Cl-modified TiN(100) (8.4 Cl nm⁻² added to the bare surface), recoil ejection of TiCl from the surface, single 10.87 eV recoil event, entire TiCl fragment knocked perpendicularly away from the surface, initially held by 5 Ti–N bonds with its Ti atom 2.21 Å lower than the highest atom, lateral cell area 0.71 nm², 0 K; r²SCAN molecular dynamics; force pulling the TiCl back (at 10.25 fs) 2.40 eV/Å; force pulling the TiCl back (at 21.51 fs) 3.11 eV/Å; force pulling the TiCl back (at 33.32 fs) 2.96 eV/Å; force pulling the TiCl back (at 46.19 fs) 1.20 eV/Å; force pulling the TiCl back (at 60.48 fs) 0.55 eV/Å; force pulling the TiCl back (at 74.55 fs) 0.82 eV/Å